DFT results

| Crystal | Symmetry | Theory | B0 [GPa] |
|---|---|---|---|
| Pt₂AgZn | P4/mmm | PET-OMat-S (machine-learned potential) | 160 |